Computed values

At the optB86b-vdW level, InPd6Sb [#139] shows an electronic density of states near the Fermi level (within about 0.4 eV) of 0.536 states/eV per atom.